monoclinic Ni₄TiZrTe₆ [Pm]
functional: DFT-LDA
near-Fermi-level density of states (DOS, window half-width ≈ 0.4 eV): 0.806 states/eV per atom